First-principles data

NbSn3S8 (P3m1), Br at the S position (Br_S) (site 3 of 8), 1-in-24 replacement by BEEF-vdW (remark: doubtful: the cells may differ in a second way, such as a distortion that only some of them made, so their differences needn't come from the stated change) -> substitution energy 0.09 eV
Mg2C3 (P21/c), F substituting for C (2-fold site), 1 in 18 by PBEsol -> substitution energy 3.97 eV